Simulation summary

Formula	System	Theory	Remark	Isotropic component of the ¹⁷⁷Hf hyperfine tensor [MHz]	Axial hyperfine constant b of hafnium-177 with A∥ = a + 2b [MHz]
m-HfO2	Hf-site Si (SiHf), charge +1, spin 1/2, about C1 symmetry, nucleus: Hf with 7 O at 2.02 to 2.39 Å, 2.07 Å from the atom with the most spin	HSE06 hybrid DFT	the isotropic part lacks core polarization	-23.0	-0.98